Computed values

## gaseous Ta(CH3O)5
PBE0-D3(BJ) results
shortest bond length from the central Ta to a ligand O atom: 1.888 Å
r_max(Ta–O) between the central atom and its ligands: 1.912 Å
net atomic charge of the central Ta (IAO analysis): 1.85 e
Bader atomic charge at the Ta centre: 3.02 e